Calculated properties

Task: estimate the transition-state theory on ωB97M-V//r2SCAN+rVV10 result for the reaction O-VOCl2* + H2O → O-VCl2(OH)2* (addition across a double bond; following O-H* + VOCl3 → O-VOCl2* + HCl; the grafted V is bonded to one O of the surface) on hydroxylated (101) surface of α-cristobalite SiO2, 4.9 OH nm⁻², all single silanols (A = 1.63 nm² per surface cell) (remark: not checked against measurements).
Answer: decadic logarithm of the rate per available site in 1/s, from the gas phase over the barrier, at 1 Torr and 100 °C -9.2, decadic logarithm of the rate per available site in 1/s, from the gas phase over the barrier, at 1 Torr and 200 °C -7.1, decadic logarithm of the rate per available site in 1/s, from the gas phase over the barrier, at 1 Torr and 300 °C -5.8, decadic logarithm of the rate per available site in 1/s, from the gas phase over the barrier, at 1 Torr and 400 °C -4.9, log10 of the surface reaction rate constant in s⁻¹, starting from the adsorbed state, at 100 °C -6.5 and log10 of the surface reaction rate constant in s⁻¹, starting from the adsorbed state, at 200 °C -2.8